- the reaction TiI4(g) + 3/2 (CH3)3CNH2(g) → TiN(s) + CH3C(CH2)CH3(g) + 1/2 CH3C(CH3)NH(g) + 1/2 CH3I(g) + 7/2 HI(g): r2SCAN+rVV10//rev-vdW-DF2 (remark: this method missed its lab check, putting depositions too far uphill) electronic reaction energy 3.13 eV, reaction free energy with each gas at 1 bar (200 °C) 0.55 eV, reaction free energy with each gas at 1 bar (300 °C) 0.13 eV, reaction free energy with each gas at 1 bar (400 °C) -0.28 eV